At the ωB97X-D3(BJ) level, the protonolysis reaction WF6 + CH3C(O)OH → W(CH3C(O)O)F5 + HF in the gas phase shows a W-O distance (new bond in the first product) of 1.84 Å, a W-O Mayer bond order (new bond in the first product) of 1.23, a Hirshfeld charge on the W in the first product of 0.96 e, a H-F distance (new bond in the second product) of 0.93 Å and a H-F Mayer bond order (new bond in the second product) of 0.97.

According to B3LYP-D4/C-PCM, the first transition state in the aqueous cleavage of the W-O bond of WO2(OH)-OWO2OH (a cluster model of WO3) by H2PO4⁻ (3 further explicit waters, etchant at 1 mol/L, a path on which the metal first binds the new group; at this point: W-O forms) has a W-O distance (bond to the leaving group) of 1.839 Å, a magnitude of the imaginary frequency of 61 cm-1, a W-O distance (forming bond) of 3.085 Å and an angle between the forming bond and the bond to the leaving group of 75 degrees.